Calculated properties

- amorphous SiO2 with an areal OH density of 4.1 groups/nm², reaction O-H* + O-SiI3* → (O)2SiI2* + HI (later ligand exchange; following O-H* + SiI4 → O-SiI3* + HI; the grafted Si is bonded to one O of the surface), 1.45 nm² cell: transition-state theory on rev-vdW-DF2//r2SCAN+rVV10 (remark: r2SCAN+rVV10 missed its lab check on barriers; one patch of a glass that a learned potential made) log10 of the rate constant of crossing the barrier in s⁻¹ (100 °C) -5.2, log10 of the rate constant of crossing the barrier in s⁻¹ (200 °C) -1.7, log10 of the rate constant of crossing the barrier in s⁻¹ (300 °C) 0.6, log10 of the rate constant of crossing the barrier in s⁻¹ (400 °C) 2.2